Calculated properties

Q: What does rev-vdW-DF2 give for the Pd1 Zn5 (110) surface [#38] (5.8 Å thin film)?
A: The work function is 4.38 eV.

Task: estimate the r2SCAN+SOC result for the Ge2 Nb2 Ta1 (100) surface [#127] (6.8 Å thin film).
Answer: work function 4.29 eV

Task: estimate the HISS+SOC result for a (100) film of Mo6 Ta2 W1 (thickness ≈ 12 Å, indices referred to the ordered cell, Ti substituted for the outermost Mo).
Answer: work function 3.66 eV

Task: estimate the r2SCAN+D3(BJ)+SOC result for the Ga3 Ir2 Pd1 (110) surface [#123] (6.2 Å thin film).
Answer: work function 4.84 eV

Task: estimate the r2SCAN+rVV10 result for the Ir1 P1 Zr2 (010) surface [#11] (7.6 Å thin film).
Answer: work function 3.82 eV

Task: estimate the SOGGA result for the Rh3 W1 (100) surface [#139] (5.7 Å thin film).
Answer: work function 4.84 eV

Task: estimate the PBEsol result for the ordered Ta0.5Nb0.5W2 (11-20) surface [#164] (6.8 Å thin film).
Answer: work function 4.77 eV

Task: estimate the HSE06 result for the Ca1 Co2 N1 Si2 (100) surface [#139] (3.7 Å thin film).
Answer: work function 3.90 eV

Task: estimate the r2SCAN+rVV10 result for the Al1 Lu1 Pd1 (10-10) surface [#189] (6.2 Å thin film).
Answer: work function 3.24 eV

Task: estimate the r2SCAN+D3(BJ)-ATM result for the B3 Ir2 (10-10) surface [#194] (10.7 Å thin film).
Answer: work function 5.23 eV

Task: estimate the HSE03 result for the Cu1 Fe1 Zr3 (100) surface [#12] (11.8 Å thin film).
Answer: work function 2.85 eV

Q: What does r²SCAN give for the In3 S2 Se2 (001) surface [#12] (19.9 Å thin film)?
A: The work function is 4.65 eV.

Q: What does PBEsol give for the (110) surface of Mo2AsS2 [P21/m] (11.2 Å film) (remark: doubtful: the cell's symmetry or starting geometry may have kept it from a lower structure)?
A: The work function is 3.84 eV.

Q: What does PBEsol give for the (001) surface of HfTaGe [I4/mmm] (14.6 Å film)?
A: The work function is 3.32 eV.

Task: estimate the r²SCAN result for the N3 V1 Zr2 (010) surface [#71] (4.5 Å thin film) (remark: doubtful).
Answer: work function 2.47 eV

Task: estimate the PBEsol result for the (11-20) surface of Fe3Ga2 [R-3m] (4.0 Å film).
Answer: work function 4.54 eV